First-principles data

According to r2SCAN+U, Ba₂CuZnCr₂F₁₄ in C2/c has an electron mass (along c) of 39 m_e.
At the DFT (r2SCAN) level, Li₂CoAgH₆ in P3̄m1 shows an electron mass (in the ab plane) of 0.56 m_e and an electron mass (along c) of 0.63 m_e.